DFT results

We ran HSE03 on CuI (P3m1) (+2% (0001) biaxial strain) and found that its theoretical band gap Eg is 2.76 eV. When unstrained CuI (sphalerite, F-43m) is measured, the band gap is 2.95 eV (298 K, direct).
When Au₂Na₃Ag₃Se₄ (Cm) is calculated with HSE06@PBE, the theoretical band gap Eg is 1.29 eV.